At the r2SCANh level, Ba3Hf2GeO9 (space group R-3m, No. 166) shows a volume per atom of 14.0 Å³ per atom. Measurements on Rb2PbO3 (Pnma) find a density of 5.84 g/cm³ (single crystal, X-ray density, X-ray diffraction). At the r2SCAN+rVV10 level, Rb2PbO3 (space group Cmc2_1, No. 36) shows a calculated density of 5.91 g/cm^3, an energy relative to the most stable decomposition products of -42 meV/atom and an atomisation energy per atom of 3.62 eV per atom.